First-principles data

Task: estimate the DFT-HSE06 result for chromium vanadium fluoride (CrVF<sub>6</sub>) (space group R-3, rhombohedral).
Answer: formation energy from the elements -3.22 eV atom⁻¹

Q: What does PBEsol+DMFT give for iron boride (FeB) (space group P-6m2, hexagonal) (+0.75% [1-100] uniaxial strain)?
A: The maximum PM-phase persistent d-shell moment is 0.174 μB, the largest instantaneous d-shell magnetic moment is 1.641 μB and the quasiparticle mass enhancement is 1.386.